First-principles data

When In4AlN5 (R3m) is calculated with r2SCAN+rVV10+SOC (remark: doubtful: the gap is so narrow that the bands may be inverted), the conduction-band effective mass is 0.05 mₑ.
When SrPdH4 (Immm) is calculated with HSEsol (remark: doubtful), the conduction-band effective mass is 0.33 mₑ.
When Ca2HfS4 (I4/mmm) is calculated with r²SCAN (remark: doubtful), the conduction-band effective mass is 0.25 mₑ.
When SrCa3S4 (P4/mmm) is calculated with revTPSS (remark: doubtful), the conduction-band effective mass is 0.41 mₑ.